First-principles data

With r2SCAN, we obtain for Mn3Fe3Co2Ni4 (P4/mmm) a lattice mismatch strain with MgAl2O4(001) for the best simple match that retains symmetry of 0.80 %.

With r2SCAN, we obtain for Ni3Pd intermetallic (I4/mmm, #139) a lattice mismatch strain with MgAl2O4(001) for the best simple match that retains symmetry of 12 %.